Calculated properties

r2SCAN+rVV10 run on monoclinic Ba5AlI5 (C2/m, no. 12) finished: number of electrons in occupied 5p states per Ba atom = 6.0, centroid of the occupied Ba 5p PDOS (E_F = 0) = -14.76 eV, number of electrons in occupied 3p states per Al atom = 3.9, centroid of the occupied Al 3p PDOS (E_F = 0) = -0.34 eV, number of electrons in occupied 5p states per I atom = 5.7, centroid of the occupied I 5p PDOS (E_F = 0) = -4.88 eV